Calculated properties

formula & system & theory & remark & result \\
\hline
the reaction CH2CH(CH2)O* → CH2CH(CH)O* + H* on Pt(111) & - & rev-vdW-DF2 & - & C-H distance in the transition state (breaking bond) 1.62 Å; magnitude of the transition state's imaginary frequency (rigid slab) 793 cm-1; net Bader charge on the adsorbate in the transition state -0.33 e; zero-point correction to the forward barrier -0.15 eV \\
cyclo[C(CHCHO)CHCHCHCH]* + O* → cyclo[C(CHCO)CHCHCHCH]* + OH* on Rh(100) & - & rev-vdW-DF2 & - & C-H distance in the transition state (breaking bond) 1.40 Å; H-O distance in the transition state (forming bond) 1.24 Å; magnitude of the transition state's imaginary frequency (rigid slab) 1525 cm-1; net Bader charge on the adsorbate in the transition state -1.13 e; zero-point correction to the forward barrier -0.13 eV \\
CH3O* → HCHO* + H* on the Al-terminated D0₂₃ ZrAl3(110) surface & - & rev-vdW-DF2 & - & C-H distance in the transition state (breaking bond) 1.74 Å; magnitude of the transition state's imaginary frequency (rigid slab) 1071 cm-1; net Bader charge on the adsorbate in the transition state -1.72 e; zero-point correction to the forward barrier -0.22 eV \\
the reaction (CH3)3CNH2* → CH3C(CH2)(CH3)NH2* + H* on Ir(111) precovered with 2.5 Me-amd per nm² & 1.61 nm² cell, Me-amd: N,N'-dimethylacetamidinate & rev-vdW-DF2 & - & C-H distance in the transition state (breaking bond) 1.46 Å; magnitude of the transition state's imaginary frequency (rigid slab) 806 cm-1; net Bader charge on the adsorbate in the transition state 0.15 e; zero-point correction to the forward barrier -0.14 eV \\
reaction Ru(Me-amd)2(CO)2* → Ru(CH3NC(CH3)NCH2)(Me-amd)(CO)2* + H* on Ru(0001) precovered with 12.6 Si per nm² & 1.59 nm² cell, Me-amd: N,N'-dimethylacetamidinate & rev-vdW-DF2 & the layer has a lower arrangement that the search missed; the surface itself rearranges; the search may have missed a lower arrangement of the layer & C-H distance in the transition state (breaking bond) 1.76 Å; magnitude of the transition state's imaginary frequency (rigid slab) 314 cm-1; net Bader charge on the adsorbate in the transition state -0.05 e; zero-point correction to the forward barrier -0.11 eV \\